Computed values

Q: What does MACE-MPA-0 (machine-learned potential) give for monoclinic ReMoB₂ (space group P2/c) (superlattice with 2/2 periodicity)?
A: The Voigt–Reuss–Hill shear modulus is 150.2 GPa, the VRH Young's modulus is 401.0 GPa, the ν_H is 0.335, the speed of sound (longitudinal, polycrystalline) is 6.989 km s⁻¹, the polycrystalline shear wave velocity is 3.486 km s⁻¹ and the Debye temperature (elastic) is 536.9 K.

Q: What does HSE06 give for orthorhombic Ta₂RhCu₅ (space group Amm2)?
A: The electronic DOS in a window of about ±0.4 eV centered on the Fermi energy is 0.544 states/eV per atom.

Q: What does LDA give for a two-dimensional structure of Pb₂Bi₂S₅?
A: The calculated direct gap E_g,dir is 0.952 eV.

Q: What does TPSS give for Ag2AuIn (space group P3m1)?
A: The electronic DOS in a window of about ±0.4 eV centered on the Fermi energy is 0.246 states/eV per atom.